Computed values

Within PBEsol on r2SCAN+rVV10 geometries, a freestanding (011)-oriented ZrO$_{2}$ thin film 8 cation layers thick, cut from the ferroelectric orthorhombic Pca2_1 phase (polar axis ∥ c, biaxial strain ε = -3%, uncapped) (remark: not checked against measurements; includes the effect of the field from its faces' net charge; it may have no barrier to the lower form; only metastable) is found to have a surface excess energy per unit area, averaged over both sides and referenced to the equally strained crystal of 1.915 J/m² and an energy with respect to strain-free monoclinic bulk (P21/c) of 640.4 meV per cation. N$_{2}$ on the (111) surface of iridium precovered with 7.8 chlorine atoms per nm² (supercell area of 1.03 nm²) was studied in r2SCAN+rVV10//rev-vdW-DF2 (remark: the same calculation in rev-vdW-DF2 missed its lab check on clean surfaces; the layer rearranges into a higher form than its reference, and a lower one may exist; the search may have missed a lower arrangement of the layer), where its E$_{ad}$ (negative = bound) equals -0.42 eV and its ΔΔE_ads vs. clean surface (positive = weaker binding) equals 0.36 eV. $\mathrm{Br_{i}}$ migration in cubic gallium phosphide (path: the lowest for long-range travel, charge +1) was studied in PBEsol (remark: not checked against measurements), where its migration energy equals 1.10 eV, its activation volume for migration (positive when the barrier increases with pressure) equals 4.2 Å^3, its dE_m/dε for in-plane biaxial strain, (001) plane (ε > 0 in tension, min. over orientations) equals -76 meV/%, its highest slope of migration energy vs. tensile biaxial strain in the (001) plane among hop orientations equals 79 meV/%, its min. dE_m/dε over orientations (uniaxial stress ∥ [110], tensile ε > 0) equals -40 meV/% and its max. dE_m/dε over orientations (uniaxial stress ∥ [110], tensile ε > 0) equals 43 meV/%. The band of the antisymmetric Si-C stretch of CH3 bonded to Si (mixed with the Al-O stretch of OH bonded to two Al; 2 modes per cell) at the reacting site before the step O-SiMe3* + Al2Me6 → O-Al2Me5* + SiMe4 (earlier: SiMe3(NMe2) binds at O-H and loses NMe2 as HNMe2) on hydroxylated α-Al2O3(0001), with 15.3 bridging OH per nm² (1.4 nm² cell) was studied in PBEsol (remark: not checked against measurements), where its out-of-plane IR intensity per cell equals 31 km/mol. atomic H adsorbed on Al-terminated γ-TiAl(110) precovered with 10.2 CH3 per nm² (supercell area of 1.37 nm²) was studied in rev-vdW-DF2 (remark: the surface itself rearranges; the layer rearranges into a lower form than its reference; may include a further rebuilding of the surface), where its minimum adsorbate–surface H–Ti distance equals 1.87 Å and its minimum adsorbate–surface H–Al distance equals 1.93 Å. Off-center substitutional C at the W site in WSi$_{2}$ (tungsten disilicide) (I4/mmm) was studied in r2SCAN + defect scattering theory (remark: not checked against measurements; only the initial slope, as a whole at.% may add far less), where its orientationally averaged specific residual resistivity (dilute limit) equals 149 μΩ cm per at.%, its a-axis residual resistivity per atomic percent in the dilute limit equals 167 μΩ cm per at.% and its c-axis residual resistivity per atomic percent in the dilute limit equals 111 μΩ cm per at.%. the reaction Mo(Cp)* → Mo(cyclo[CCHCHCHCH])* + H* on Si-terminated Mo5Si3(110) was studied in harmonic transition-state theory on r2SCAN+rVV10//rev-vdW-DF2 (remark: the same calculation in rev-vdW-DF2 missed its lab check on barriers), where its log10 of the forward rate coefficient in s⁻¹ at 200 °C equals -2.6, its log10 of the forward rate coefficient in s⁻¹ at 300 °C equals 0.0, its log10 of the forward rate coefficient in s⁻¹ at 400 °C equals 1.8 and its log10 of the reverse reaction rate per site in s⁻¹ at unit coverages and 300 °C equals 4.6. An O atom (neighbours Ga at 1.91 Å (which has 5 O), Ga at 2.14 Å (3 O), In at 2.16 Å (5 O), In at 2.26 Å (5 O); 3.78 Å from the defect) at an O vacancy holding one H (charge 0; as H on metal; the missing O was bonded to 2 Ga and 1 Zn; nearest metals Ga at 1.7 Å, Ga at 1.9 Å, Zn at 2.6 Å, Ga at 3.0 Å and Ga at 3.2 Å) in amorphous In-Ga-Zn oxide (In:Ga:Zn = 1:2:1) was studied in r2SCAN (remark: not checked against measurements; a learned potential made the glass; it may ionize in a larger cell; this form is never the stable one in HSE06), where its ¹⁷O isotropic hyperfine coupling constant equals -75.6 MHz, its smallest-magnitude principal value of the ¹⁷O hyperfine tensor equals -67.9 MHz, its oxygen-17 principal hyperfine parameter A of intermediate magnitude equals -68.0 MHz and its ¹⁷O hyperfine principal value (largest in magnitude) equals -90.8 MHz. Within LC-ωPBE-D3(BJ)/SMD//B3LYP-D4, the aqueous reaction of HF$_{2}$⁻ and NH$_{4}$⁺ with Si(OH)F$_{2}$-NHSiH$_{3}$ (a model cluster for Si3N4) that breaks the Si–N bond (explicit solvation by 3 extra waters, 1 molar etchant in preassociated form, associative channel) (remark: this method missed its lab check) is found to have a ΔG(INT3, adduct) vs. separated reactants at 25 °C of -17.0 kJ/mol, a Gibbs free energy of TS4 (Si–N cleavage and H transfer) relative to the separated reactants at 25 °C of 5.5 kJ/mol and a relative free energy of the product complex (PC) at 25 °C, with the sum of the isolated reactants set to zero of -44.2 kJ/mol. Within r2SCAN, the $\mathrm{F_{O}}$-$\mathrm{Si_{Hf}}$ complex in zircon-type hafnium silicate (in the q = -1 charge state) (remark: such values missed their lab check) is found to have an oxygen 1s initial-state core-level shift (CLS) in binding energy with respect to the pristine crystal, for the one atom with the lower value among 2 inequivalent types 2.4 Å from the center of the defect of -0.93 eV, an initial-state O 1s core-level shift (CLS, binding-energy scale) from pristine bulk for one atom in the shell 2.4 Å from the defect center, higher in value of the shell's 2 site classes of -0.22 eV, a defect-induced change in the 1s binding energy of one oxygen atom 2.5 Å from the center of the defect (initial-state model, relative to the perfect crystal) of -1.01 eV, an oxygen 1s initial-state core-level shift (CLS) in binding energy with respect to the pristine crystal, for the one atom with the lower value among 2 inequivalent types 2.6 Å from the center of the defect of -1.46 eV, an initial-state O 1s core-level shift (CLS, binding-energy scale) from pristine bulk for one atom in the shell 2.6 Å from the defect center, higher in value of the shell's 2 site classes of -1.30 eV and a defect-induced change in the 1s binding energy of one oxygen atom 3.0 Å from the center of the defect (initial-state model, relative to the perfect crystal) of -0.02 eV. Within r2SCAN, $\mathrm{H_{i}}$ in NiSi$_{2}$ (nickel disilicide) (Fm$\bar{3}$m) (H at its preferred site, with 8 Si and 6 Ni in its coordination shell) (remark: rough, from a coarse k-mesh) is found to have a relaxation volume of -0.3 Å^3. a free-standing fluorite-type CeO$_{2}$ (Fm-3m) nanosheet with (111) faces and 5 cation layers (HF coverage of 5 per 51 Å² on each side) was studied in one-shot HSE06 on r2SCAN+rVV10 orbitals and geometries (remark: not checked against measurements), where its surface energy (mean of both faces, relative to the crystal and free HF at 0 K) equals -0.93 J/m², its film energy relative to the bulk cubic (fluorite, Fm-3m) phase and free HF molecules at 0 K equals -297.4 meV per cation and its adsorption energy per HF relative to the bare film (negative if favorable) equals -1.106 eV. Within r2SCAN+rVV10, a parallel bilayer of Bi2Se3 in AbCaB AbCaB stacking (atomic planes listed from the bottom, A/B/C for anions and a/b/c for cations) (remark: not checked against measurements) is found to have an energy relative to AbCaB CaBcA stacking of 20.16 meV per unit cell. Within r2SCAN, $\mathrm{He_{i}}$ migration in NbAl$_{3}$ (niobium trialuminide) (I4/mmm) (highest saddle point along the three-dimensional migration path, He adjacent to 1 Nb and 2 Al) is found to have a minimum He-Nb distance of 1.72 Å, a minimum He-Al distance of 1.99 Å, a d(He–nearest ideal Nb site) of 1.48 Å and a He hop length of 2.37 Å. the Ni-decorated Σ9 (114)[1$\bar{1}$0] symmetric tilt grain boundary in fcc Rh (replacing Rh, 0.82 solute atoms per nm²) was studied in LDA + Landauer transport (remark: the same calculation in r2SCAN missed its lab check on pure metals' clean boundaries; what a magnetic solute adds depends strongly on the functional; the functionals differ on the solute's moment; may not be converged; its magnetic state is unsure), where its RA_doped − RA_clean equals 0 fΩ m², its specific resistance (resistance × area) equals 0.417 fΩ m², its mean electron reflection probability equals 49.6 % and its Landauer conductance per unit cross-sectional area equals 1.189 ×10¹⁵ S/m². the decomposition of surface-bound CH$_{3}$CH$_{2}$I to surface-bound CH$_{3}$CHI and H on Ru(0001) with 4.9 coadsorbed I atoms per nm² (supercell area of 1.02 nm²) was studied in optB88-vdW//rev-vdW-DF2 (remark: the same calculation in rev-vdW-DF2 missed its lab check on clean surfaces' barriers), where its activation barrier relative to the adsorbed reactant equals 1.15 eV and its activation barrier for the back reaction starting from separately adsorbed products equals 0.72 eV.